Simulation summary

- m-hafnium oxide, complex formed by nitrogen on the oxygen site and magnesium on the hafnium site, charge 0, spin 1/2, on the O site with 3 Hf at a mean 2.08 Å, about C1 symmetry, nucleus: Hf with 6 O at 2.09 to 2.19 Å and 1 N at 2.21 Å, 2.21 Å from the atom with the most spin: r2SCAN on HSE06 geometries net spin on the atom (in its Voronoi cell) -0.008 electrons
- amorphous oxide of In and Ga in the atomic ratio 2:1, In atom (bonded to 5 O; 2.84 Å from the defect) at interstitial H (charge +1; as a hydroxyl; nearest metals Ga at 2.5 Å, In at 2.7 Å, In at 2.8 Å, Ga at 3.1 Å and In at 3.1 Å): DFT-r2SCAN (remark: not checked against measurements; a learned potential made the glass; includes a lasting rearrangement of the glass; without the cell's charged background, about 0.2 eV higher per unit of positive charge; with the core hole its sign may differ) initial-state In 1s binding-energy shift (relative to its element's mean in the defect-free film) -0.12 eV, initial-state In 1s binding-energy shift (relative to the same atom without the defect) -0.05 eV
- gallium nitride (GaN), complex formed by a fluorine interstitial defect and zinc on the gallium site, charge 0, atom: Zn with 3 N at 1.93 to 1.99 Å, 1 F at 1.94 Å and 1 Ga at 2.73 Å, part of the defect: r2SCAN ΔSCF (remark: such values missed their lab check, which had only other elements) core-level Zn 2p binding-energy shift (relative to Zn on Ga's site at charge -1) 1.08 eV, initial-state part of the Zn 2p shift (relative to Zn on Ga's site at charge -1) 1.14 eV, final-state (screening) part of the Zn 2p shift (relative to Zn on Ga's site at charge -1) -0.06 eV
- amorphous oxide of Ga and Zn in the atomic ratio 1:1, O atom (neighbours Ga at 1.84 Å (which has 4 O), Ga at 1.86 Å (4 O), Zn at 1.95 Å (4 O)), quenched configuration 8, free of defects, after an energy-lowering rearrangement, broadening width 1 eV, measured ZnO peak used as the energy calibration standard: r2SCAN with half a core hole (remark: not checked against measurements; a learned potential made the glass) peak cross-section of the O K-edge absorption (1st of 3 peaks) 0.91 Mb, peak cross-section of the O K-edge absorption (2nd of 3 peaks) 1.57 Mb, peak cross-section of the O K-edge absorption (3rd of 3 peaks) 0.43 Mb
- dimerized Ge(100)-(2×1) with one terminal Ge-H bond per dimer atom, etch step (*Ge)2(*GeH)GeBr + HBr(g) → (*Ge)(*GeH)GeBr2 + *GeH (HBr breaking the Ge-Ge back bond), A_cell = 1.28 nm²: r2SCAN+rVV10 (remark: its k-points omit Γ, so the gap may be too wide) highest occupied level of the slab (before the step, relative to vacuum) -5.21 eV, lowest unoccupied level of the slab (before the step, relative to vacuum) -3.82 eV, highest occupied level of the slab (after the step, with any gaseous product gone, relative to vacuum) -5.47 eV, lowest unoccupied level of the slab (after the step, with any gaseous product gone, relative to vacuum) -4.10 eV
- reaction Hf(N(CH3)2)3(Cp)* → Hf(N(CH3)2)2(Cp)* + N(CH3)2* on Hf/N-terminated HfN(100): RPBE//rev-vdW-DF2 (remark: only an estimate, as no saddle converged; the reactant is unbound in this method, so this means little) activation barrier from the adsorbed reactant 0.01 eV
- amorphous In-Zn oxide (In:Zn = 1:2), O atom (neighbours Zn at 1.94 Å (which has 4 O), Zn at 2.03 Å (3 O), In at 2.11 Å (5 O), Zn at 2.22 Å (5 O); 3.25 Å from the defect) at an O vacancy (charge 0; the missing O was bonded to 3 In and 2 Zn; nearest metals Zn at 1.6 Å, In at 1.9 Å, In at 2.4 Å, Zn at 2.4 Å and In at 2.7 Å), 1 eV broadening, energy scale calibrated to ZnO's measured peak: LAK with a full core hole on r2SCAN geometries (remark: not checked against measurements; a learned potential made the glass; includes a lasting rearrangement of the glass) peak cross-section of the O K-edge absorption (1st of 2 peaks) 0.93 Mb, peak cross-section of the O K-edge absorption (2nd of 2 peaks) 0.62 Mb
- a-In–Ga–Zn–O with cation ratio In:Ga:Zn = 1:3:6, O atom (bonded to 2 In and 2 Zn; 3.15 Å from the defect) at interstitial H (charge +1; as a hydroxyl; nearest metals Zn at 2.3 Å, Ga at 2.5 Å, Ga at 2.6 Å, Zn at 2.7 Å and Ga at 3.1 Å): HSE06 on r2SCAN geometries (remark: such values missed their lab check; a learned potential made the glass) quadrupole coupling C_Q of ¹⁷O 2.39 MHz